Calculated properties

Calculations on Zr₃C₂O (space group C2/m) with r2SCAN yield an elastic shear modulus of 152 GPa, a modulus of elasticity of 371 GPa, a lateral contraction ratio ν of 0.22, a density of 6.79 g/cm^3, a bulk modulus −V(∂P/∂V) of 220 GPa and a universal anisotropy index (5G_V/GR + KV/KR − 6) of 0.05.
With r²SCAN+rVV10, we obtain for AuSbTe (space group P21/c) a ΔEf of -0.08 eV/atom.